## LiIr<sub>3</sub> (Imm2, no. 44), (010)-oriented single crystal, current in the (010) plane at 90° to [100], completely diffuse boundary scattering at the surfaces
r²SCAN + a Boltzmann size-effect model results
remark: not checked against measurements; its bulk resistivity comes from a calculation that missed its lab check
square-wire resistivity at 295 K (5 nm wide): 33.1 μΩ cm
square-wire resistivity at 295 K (10 nm wide): 24.8 μΩ cm
square-wire resistivity at 295 K (20 nm wide): 20.8 μΩ cm